triclinic Ga3AlInBi3Sb2 in P1, No. 1 by r²SCAN+SOC (remark: doubtful: it includes the strain energy of another functional's geometry) → E_mix (ref. Ga3Al2Bi3Sb2 and Ga3In2Bi3Sb2, both C2) 1.288 meV per atom